With rVV10, we obtain for Cs2NaAlCl6 (Fm-3m) a calculated direct band gap of 4.028 eV. With PET-MAD-S 1.6 (machine-learned potential), we obtain for TiGeSi (C2/c, #15) (-1.6% biaxial strain parallel to (001)) a volume of 14 Å³/atom.